DFT results

| Crystal | Symmetry | System | Method | Remark | Result |
|---|---|---|---|---|---|
| triclinic Cs₂MoBrCl₆ | P-1 | - | HSE06 | - | calculated least direct gap 1.21 eV |
| monoclinic Sc₃BrCl₇ | Cm | - | r²SCAN+rVV10 | - | electrons per atom (filled shells, Sc 3d) 1.4; band centre from the Fermi level (filled shells, Sc 3d) -4.72 eV; electrons per atom (filled shells, Br 4p) 5.3; band centre from the Fermi level (filled shells, Br 4p) -5.46 eV; electrons per atom (filled shells, Cl 3p) 5.4; band centre from the Fermi level (filled shells, Cl 3p) -5.25 eV |
| Ti12AgIn3 | P4/mmm | - | r²SCAN | - | volume 18.4 Å³ per atom |
| rhombohedral SrLa₂Ru | R-3m | - | r²SCAN | - | electrons per atom (filled shells, La 5d) 2.1; band centre from the Fermi level (filled shells, La 5d) -1.59 eV; electrons per atom (filled shells, La 4f) 0.2; band centre from the Fermi level (filled shells, La 4f) -1.58 eV; electrons per atom (filled shells, Ru 4d) 7.5; band centre from the Fermi level (filled shells, Ru 4d) -1.81 eV |
| monoclinic Tl₃ThCl₇ | Cm | - | r²SCAN+rVV10 | - | mean Bader charge (Tl) 0.76 e; mean Bader charge (Th) 2.62 e; mean Bader charge (Cl) -0.70 e |
| tetragonal Ta₃PdAg | I4mm | - | r²SCAN | metallic, and in good metals electrons carry most of the heat | bulk over shear modulus 2.60; longitudinal sound speed 4.44 km/s; transverse sound speed 2.24 km/s; mean sound speed 2.51 km/s; Debye temperature 290 K; minimum lattice thermal conductivity 0.75 W/(m K) |
| orthorhombic Cs₂Pb₂Br₅F | Amm2 | - | r²SCAN + SOC | - | valence spin splitting 10 meV; valence spin splitting coefficient α 0.43 eV Å; conduction spin splitting 40 meV; conduction spin splitting coefficient α 0.53 eV Å |
| orthorhombic Na₃Sr₂EuBiSb₂ | Amm2 | - | r²SCAN+rVV10 | - | effective density of valence states at 300 K 3.3e+20 per cm³; distance to the next valence band of its spin 0.00 eV; distance to the valence top of the other spin 0.77 eV |
| Ba3Pd2In9 | Immm | - | r²SCAN | - | nearest neighbours (Pd–In) 2.76 Å; nearest neighbours (In–In) 2.98 Å; nearest neighbours (Ba–In) 3.57 Å |
| orthorhombic RaAg₂SiS₄ | I222 | - | r²SCAN | - | electron mass (along a) 0.23 m_e; electron mass (along b) 0.29 m_e; electron mass (along c) 0.41 m_e |
| rhombohedral Pt₄Au | R-3m | - | r²SCAN | - | shear modulus 43.6 GPa; Young's modulus 123 GPa; Poisson ratio 0.42; density 20.7 g/cm³; hydrostatic bulk modulus 243 GPa; universal anisotropy index 0.82 |
| ScHfFeCu | P4mm | - | r²SCAN | - | nearest neighbours (Hf–Fe) 2.66 Å; nearest neighbours (Sc–Fe) 2.79 Å; nearest neighbours (Hf–Cu) 2.80 Å |
| triclinic C₁₀H₁₂Nd₂O₁₄ | P-1 | - | r²SCAN+rVV10 | - | elastic constant (C11) 62.6 GPa; elastic constant (C12) 28.6 GPa; elastic constant (C13) 27.3 GPa; elastic constant (C22) 43.9 GPa; elastic constant (C23) 18.7 GPa; elastic constant (C33) 72.9 GPa |
| La4MgTe7 | Cm | - | r²SCAN+rVV10 | - | gap slope with pressure -62.8 meV/GPa; calculated gap slope with log volume 2.83 eV; calculated least direct gap slope with log volume 2.21 eV; hydrostatic bulk modulus 45.1 GPa |
| rhombohedral Sc₅Al₂ | R-3m | - | r²SCAN | - | permittivity at 633 nm (ε1) 1.2; permittivity at 633 nm (ε2) 22 |
| cubic BaCaHfSnO₆ | F-43m | 119Sn nuclear gamma resonance (NGR) spectrum | r²SCAN | - | isomer shift against CaSnO3 or SnO2 (Sn) -0.02 mm/s; quadrupole splitting (Sn) 0.00 mm/s |
| tetragonal FrGdSe₄ | P4/nbm | - | r²SCAN+rVV10 | - | magnetic moment 0.00 μB per atom |
| monoclinic VNiPt₃ | C2/c | - | r²SCAN | - | states at the Fermi level per eV per atom of its element (V 3d) 1.44; states at the Fermi level per eV per atom of its element (Ni 3d) 1.49; states at the Fermi level per eV per atom of its element (Pt 5d) 0.62 |
| La2Zn3InGa4 | P-4m2 | - | r²SCAN | - | resistivity times mean free path along worst axis 39.5 ×10⁻¹⁶ Ω m² |
| tetragonal Tl₂ReBr₂Cl₄ | I4/mmm | - | r²SCAN+rVV10 | - | electron mass (in the ab plane) 1.5 m_e; electron mass (along c) 7.7 m_e |
| tetragonal Cs₃MoF₈ | I-42m | - | r²SCAN+U shifted to the HSE06 gap | - | refractive index at long wavelengths 1.61; electronic permittivity 2.59; refractive index at 589 nm 1.63; birefringence at long wavelengths 0.021; birefringence at 589 nm 0.022; Abbe number 51 |
| tetragonal Ac₃CrN₅ | I4/mcm | - | r²SCAN | - | calculated least direct gap with spin-orbit coupling 0.42 eV |
| NpSiH | Cmcm | - | r²SCAN | - | magnetisation 1.00 T; spin polarisation at Fermi level 36 % |
| tetragonal ErTiGe | P4/nmm | - | r²SCAN | 4f moments left out | log moment slope with log volume 0.36; hydrostatic bulk modulus 96.7 GPa |
| Zn7Al3 | C2/m | - | r²SCAN | - | mean Bader basin volume (Zn) 15.8 Å³; mean Bader basin volume (Al) 13.1 Å³ |
| Y2ZnB2 | Cmmm | - | r²SCAN | - | resistivity times mean free path along worst axis 20.0 ×10⁻¹⁶ Ω m²; spin polarisation of current -2 % |
| monoclinic SrAg₃Bi₂ | C2/m | - | r²SCAN+rVV10 | - | calculated band gap with spin-orbit coupling 0.00 eV |
| tetragonal NaFeInF₆ | P4₂nm | - | r²SCAN+U | - | formation energy -2.79 eV per atom |
| alpha-CsCl | Pm-3m | - | r²SCAN+rVV10 | - | nearest neighbours (Cs–Cl) 3.54 Å |
| monoclinic SrYMnSe₄ | P2₁/m | - | r²SCAN+rVV10 | - | largest spin moment within a sphere 3.90 μB |
| monoclinic BaP₂S₆ | C2/c | - | r²SCAN+rVV10 | elastically unstable | elastic constant (C44) 1.8 GPa; elastic constant (C55) 9.7 GPa; elastic constant (C66) 14.2 GPa; elastic constant (C15) -1.1 GPa; elastic constant (C25) -3.1 GPa; elastic constant (C35) -7.7 GPa |
| tetragonal Sc₂FePd | P4/mmm | - | r²SCAN | - | field gradient Vzz (Sc) 0.32 ×10²¹ V/m²; field gradient's asymmetry (Sc) 0.00; quadrupole coupling size (Sc) 1.71 MHz; highest NQR line (Sc) 0.366 MHz; field gradient Vzz (Fe) 0.41 ×10²¹ V/m²; field gradient's asymmetry (Fe) 0.00 |